First-principles data

Formula	Space group	Functional	Energy of formation [eV/atom]
Cr2N4NbW	P3m1, No. 156	PET-OMat-S (machine-learned potential)	-0.48